First-principles data

DFT (PBE) gives trigonal Al2NP (P3m1, No. 156) (-0.75% biaxial strain in the (10-10) plane) a c of 5.751 Å, a crystallographic density Dx of 2.716 g/cm^3, a mean distance to the closest neighbouring atom of 2.030 Å, a minimum first-shell coordination distance d_min of Al of 1.903 Å, a distance from Al to its farthest first-shell neighbor of 2.081 Å and a strain along the (10-10) plane normal of 0.531 %.
r2SCAN meta-GGA predicts that Bi2Se (P-3m1) (+2% biaxial strain in the (10-10) plane) has a c of 24.94 Å, a crystallographic density Dx of 8.496 g/cm^3, a mean distance to the closest neighbouring atom of 3.006 Å, a minimum first-shell coordination distance d_min of Se of 2.924 Å, a distance from Se to its farthest first-shell neighbor of 3.404 Å and a strain along the (10-10) plane normal of -1.784 %.
r2SCAN meta-GGA gives trigonal MgZnO2 (magnesium zinc oxide) (P3m1, No. 156) (-1% biaxial strain in the (10-10) plane) a c of 14.50 Å, a crystallographic density Dx of 5.384 g/cm^3, a mean distance to the closest neighbouring atom of 2.094 Å, a minimum first-shell coordination distance d_min of Zn of 2.112 Å, a distance from Zn to its farthest first-shell neighbor of 2.150 Å and a strain along the (10-10) plane normal of 0.688 %.
DFT (PBE) gives trigonal K-Ag compound K5Ag3 (P3m1, No. 156) (remark: doubtful) a c of 21.62 Å.
DFT (PBE) predicts that rhombohedral BiMnO3 (bismuth manganese oxide) (R3m, No. 160) (-2% biaxial strain in the (11-20) plane) has a c of 7.000 Å, a crystallographic density Dx of 8.190 g/cm^3, a mean distance to the closest neighbouring atom of 2.013 Å, a minimum first-shell coordination distance d_min of O of 1.938 Å, a distance from O to its farthest first-shell neighbor of 2.255 Å and a strain along the (11-20) plane normal of 1.495 %. In experiments on unstrained BiMnO3 (perovskite), the density is 8.43 g/cm³ (from unit-cell volume).
DFT (PBE) gives tetragonal V-Zn-Al compound VZn2Al (P4/mmm, No. 123) (-1% biaxial strain in the (100) plane) a c of 3.856 Å, a crystallographic density Dx of 6.214 g/cm^3, a mean distance to the closest neighbouring atom of 2.689 Å, a minimum first-shell coordination distance d_min of V of 2.689 Å, a distance from V to its farthest first-shell neighbor of 2.719 Å and a strain along the (100) plane normal of 0.680 %.
r2SCAN meta-GGA predicts that tetragonal SrRuO3 (I4/mcm, No. 140) (-2.4% uniaxial strain along [100]) has a c of 8.039 Å, a crystallographic density Dx of 6.511 g/cm^3, a mean distance to the closest neighbouring atom of 2.095 Å, a minimum first-shell coordination distance d_min of Ru of 1.971 Å, a distance from Ru to its farthest first-shell neighbor of 2.010 Å and an average lateral strain of 0.743 %. When unstrained SrRuO3 (orthorhombic, Pnma) is measured, the density is 6.484 g/cm³.
DFT (PBEsol) predicts that AgIn (P-6m2) (+2% uniaxial strain along [11-20]) has a c of 4.499 Å, a crystallographic density Dx of 9.223 g/cm^3, a mean distance to the closest neighbouring atom of 2.907 Å, a minimum first-shell coordination distance d_min of In of 2.907 Å, a distance from In to its farthest first-shell neighbor of 3.255 Å and an average lateral strain of -0.694 %.